DFT results

compound & space group & functional & result \\
\hline
beta-SrCN2 & R-3m & DFT (r2SCAN) & electron DOS mass 0.593 m₀; minimum directional electron effective mass 0.53 m₀; maximum directional electron effective mass 0.762 m₀; smallest direct gap between the first and second conduction bands near the band edge 3.41 eV; m*_DOS,h 2.323 m₀; lowest hole effective mass in any crystal direction 0.648 m₀ \\
Bi1 Ca1 Cl1 O2 & P2_1/m & r²SCAN, of the electrons alone, at long wavelengths & refractive index 1.944; birefringence 0.150 \\